DFT results

MoSSe [Pmma], sheet, 1 layer / HSE06+D3 / calculated lowest direct bandgap 2.127 eV
cristobalite-type germanium(IV) oxide (100) surface [P41212], 12.5 Å thick film / TM / calculated lowest direct bandgap 3.374 eV [measured: bulk GeO2 (rutile, P42/mnm): band gap 4.68 eV]
Cd3ZnS3Te [Cm] / PBEsol / calculated lowest direct bandgap 0.234 eV
InAlS2 (010) surface [Ima2], 18.0 Å thick film / HSE06 / calculated lowest direct bandgap 2.059 eV
K2CuCoH6 (11-20) surface [P-3m1], 5.6 Å thick film / PBEsol / calculated lowest direct bandgap 1.446 eV
Ga3BNAs3 (010) surface [Cm], 9.1 Å thick film / HSE06 / calculated lowest direct bandgap 1.346 eV
Sn2Ge3Te5 [Cm] / HISS / calculated lowest direct bandgap 0.592 eV
cobalt phosphosulphide [P21/c] / HSE06 / calculated lowest direct bandgap 1.822 eV
In4AlN5 [Cm] / HSE06 / calculated lowest direct bandgap 1.136 eV
Hf2RuPdBi2 (010) surface [I-42d], 9.0 Å thick film / HISS+SOC / calculated lowest direct bandgap 0.209 eV
MgCdZnTe3, (010) thin film, thickness t ≈ 9 Å (ordered-cell indices) / HSE06 / calculated lowest direct bandgap 2.816 eV
RbKMgH4 [I4mm], (100) surface, 10.1 Å film / sX-LDA / calculated lowest direct bandgap 2.923 eV
potassium tribromide (001) surface [P-1], 21.0 Å thick film / r²SCAN / calculated lowest direct bandgap 2.002 eV
RuP3 [P-1] / LDA / calculated lowest direct bandgap 1.121 eV
Mg2Cd3S3Te2 [R3m] / sX-LDA / calculated lowest direct bandgap 0.593 eV
HgZnS2 (010) surface [Cm], 9.8 Å thick film / HSE06 / calculated lowest direct bandgap 2.187 eV
Ca3InN3 (0001) surface [P63/m], 10.0 Å thick film / rMS-RPBEl / calculated lowest direct bandgap 1.136 eV
Na2PtS2 (010) surface [Immm], 9.9 Å thick film / HSE06 / calculated lowest direct bandgap 1.458 eV
YAgS2 (100) surface [C2], 13.3 Å thick film / r²SCAN / calculated lowest direct bandgap 2.019 eV
HgS [P42/mnm], (100) surface, 14.3 Å film / HSEsol+SOC / calculated lowest direct bandgap 1.017 eV [measured: bulk HgS (red HgS, P3121): band gap 2.1 eV]
RbLiSnCl6 (11-20) surface [P312], 6.5 Å thick film / HSE06 / calculated lowest direct bandgap 4.416 eV
Na2LiRhH6 [Fm-3m], (110) surface, 5.1 Å film / r²SCAN / calculated lowest direct bandgap 3.568 eV
InGaBP3 [Cm] / LDA / calculated lowest direct bandgap 0.624 eV
Ca4N2BrI (11-20) surface [R-3m], 3.7 Å thick film / r²SCAN / calculated lowest direct bandgap 1.612 eV
Hf2S3Se [Pm], two-dimensional structure, 1-layer / HSE06+D3 / calculated lowest direct bandgap 1.772 eV
InAl2As3 [Pmn21], (100) surface, 8.2 Å film / r2SCAN+D3(BJ)-ATM / calculated lowest direct bandgap 1.864 eV
CsZnAs (11-20) surface [P-6m2], 6.3 Å thick film / HSE06 / calculated lowest direct bandgap 1.714 eV
RhAsTe [P213] / OFR2 / calculated lowest direct bandgap 0.973 eV
MgCd3Zn2S6, (10-10) thin film, approximately 12 Å in thickness, {11-20}-oriented in the parent hexagonal frame, tellurium in place of the outermost sulfur / HSE06 / calculated lowest direct bandgap 3.165 eV
magnesium carbodiimide (11-20) surface [R-3m], 4.9 Å thick film / BLYP / calculated lowest direct bandgap 3.058 eV
CsCu2Cl2I (100) surface [P21/m], 7.1 Å thick film / HSE06 / calculated lowest direct bandgap 3.490 eV
RbNaSe (100) surface [P4/nmm], 4.8 Å thick film / HSEsol / calculated lowest direct bandgap 2.206 eV